formula  space group  system  theory  result
2H-WSe2  P63/mmc  +2.4% biaxial strain in the (0001) plane, other dimensions held  DFT-LDA  E_strained − E_unstrained 16.67 meV atom⁻¹; avg. in-plane stress (+ = tension) 5.465 GPa
stannite Cu₂ZnSnSe₄  -  +0.75% equibiaxial strain in (100)  PBE+D3  E_strained − E_unstrained 0.491 meV atom⁻¹; avg. in-plane stress (+ = tension) 0.477 GPa
HfZrO₄  Pmmn  +0.75% equibiaxial strain in (001)  DFT (r2SCAN)  E_strained − E_unstrained 2.131 meV atom⁻¹; avg. in-plane stress (+ = tension) 4.434 GPa
GeSi₅N₈  I4̄  +3% equibiaxial strain in (100)  PET-OMat-S (machine-learned potential)  E_strained − E_unstrained 20.27 meV atom⁻¹; avg. in-plane stress (+ = tension) 10.52 GPa
Cu₂ZnSnSSe₃  Cm  +3% equibiaxial strain in (001)  DFT (r2SCAN)  E_strained − E_unstrained 8.825 meV atom⁻¹; avg. in-plane stress (+ = tension) 2.101 GPa
Sc₂InAlN₄  Cmmm  +2% uniaxial strain parallel to [100]  MACE-MPA-0 (machine-learned potential)  E_strained − E_unstrained 4.715 meV atom⁻¹; stress along the uniaxial loading direction (positive for tension) 6.633 GPa
WMoO₆  P4/n  under uniaxial strain of -2.25% in the [100] direction, other dimensions fixed  vdW-DF-cx  E_strained − E_unstrained 4.116 meV atom⁻¹; stress along the uniaxial loading direction (positive for tension) -4.514 GPa
Ba₂ZrTiO₆  P4/mmm  +1% equibiaxial strain in (100)  DFT (PBE)  E_strained − E_unstrained 2.531 meV atom⁻¹; avg. in-plane stress (+ = tension) 3.075 GPa